DFT results

Task: estimate the DFT-PBEsol result for CuAg₂Sn (Fm-3m) (remark: without LO-TO splitting).
Answer: maximum zone-center phonon frequency (no LO-TO splitting) 148 cm⁻¹